Simulation summary

Within DFT-PBEsol, diffusion of the Al self-interstitial along the Σ5 (210)[001] symmetric tilt grain boundary in L12 Al3Sc (remark: not checked against measurements) is found to have a point-defect segregation energy from bulk Al3Sc (negative if exothermic) of -2.93 eV.